We ran r²SCAN+rVV10 on rev-vdW-DF2 geometries on an ordered monolayer of the carboxylic acid C12H24O2 (R-COOH → RCOO* + H*, R = undecyl, H* on a surface anion) on adsorbate-free monoclinic HfO2(001) surface (remark: this kind of calculation missed its lab check; at one density or more, includes a rearrangement of the surface) and found that its packing density with the lowest energy per molecule (out of 2.53 and 3.79) is 2.53 molecules/nm². When an ordered monolayer of the phosphonic acid C10H6F17O3P (R-PO(OH)2 → RPO3H* + ½ H2, R = 1H,1H,2H,2H-perfluorodecyl) on clean Cu(111) is calculated with rev-vdW-DF2 (remark: this kind of calculation missed its lab check), the packing density with the lowest energy per molecule (out of 2.6, 3.04 and 3.64) is 3.64 molecules/nm². We ran BEEF-vdW on rev-vdW-DF2 geometries on an ordered monolayer of the thiol C12H26S (R-SH → RS* + H*, R = dodecyl, H* on a surface anion) on clean Cu2O(111) surface (remark: this kind of calculation missed its lab check; a non-stoichiometric surface may be more stable; at one density or more, the molecules pull a cation off the surface, and may etch it; at one density or more, includes a rearrangement of the surface) and found that its packing density with the lowest energy per molecule (out of 3.23 and 4.84) is 3.23 molecules/nm². When an ordered monolayer of the phosphonic acid C12H27O3P (R-PO(OH)2 → RPO3H* + H*, R = dodecyl, H* on a surface anion) on adsorbate-free α-Al2O3(0001) is calculated with optB88-vdW on rev-vdW-DF2 geometries (remark: this kind of calculation missed its lab check; at one density or more, protons moved, so the layer isn't quite the equation's product; at one density or more, includes a rearrangement of the surface), the packing density with the lowest energy per molecule (out of 2.56, 3.41 and 5.11) is 2.56 molecules/nm².